{"compound": "Ag", "space_group": "No. 225", "system": "substitutional Cd solute on the Ag site at a coherent (111) twin boundary, bulk site taken as the zero of energy", "method": "RPBE on rescaled r²SCAN geometries (VASP)", "remark": "not checked against measurements", "site energy (0.0 Å from the fault's middle, in hexagonal stacking) [eV]": -0.009, "site energy (2.4 Å from the fault's middle, in cubic stacking) [eV]": -0.003}
{"compound": "Cu", "space_group": "No. 225", "system": "antimony as a solute on the (111) face, unreconstructed Cu(557), A steps ({100} microfacets), 12.4 Å wide terraces, 1 Sb atom per 7.6 Å of step edge, with respect to Sb replacing a first-layer Cu atom in the middle of the terrace", "method": "DFT-PBEsol", "remark": "not checked against measurements", "site energy (in place of a step-edge Cu atom) [eV]": -0.40, "site energy (in place of a top-layer Cu atom at the step's foot) [eV]": 0.43, "site energy (attached to the step as an adatom, with the extra Cu atom at the bulk's energy) [eV]": -0.21, "site energy (as an adatom on the terrace, with the extra Cu atom at the bulk's energy) [eV]": 0.64}
{"compound": "Au", "space_group": "No. 225", "system": "substitutional Se solute on the Au site at a coherent (111) twin boundary, bulk site taken as the zero of energy", "method": "r²SCAN (VASP)", "remark": "not checked against measurements; a lower structure may be missing", "site energy (0.0 Å from the fault's middle, in hexagonal stacking) [eV]": -0.045, "site energy (2.4 Å from the fault's middle, in cubic stacking) [eV]": -0.050, "site energy (4.8 Å from the fault's middle, in cubic stacking) [eV]": -0.003}